{"formula": "tetragonal BaPbO3", "sg": "I4/mcm", "case": "+1% biaxial strain in the (100) plane", "xc": "MACE-MPA-0 (machine-learned potential)", "lowest optical phonon at the zone centre (negative if imaginary) [cm⁻¹]": -46.77}
{"formula": "beta-SrCN2", "sg": "R-3m", "case": "at 6 GPa", "xc": "PBEsol", "lowest optical phonon at the zone centre (negative if imaginary) [cm⁻¹]": 244.6}